Task: estimate the HSE result for the (10-10) surface plane of Y₃PdZn₃Ge₂ (yttrium palladium zinc germanide) in P-62m, No. 189 (11.8 Å thick).
Answer: computed energy gap 0.0 eV

Q: What does HISS give for a neutral Heᵢ center in ZnInF₅ (zinc indium fluoride) in C2/c, No. 15 (28-atom supercell)?
A: The computed widest band gap in the vicinity of the Fermi level is 6.764 eV and the computed occupied-unoccupied gap is 6.764 eV.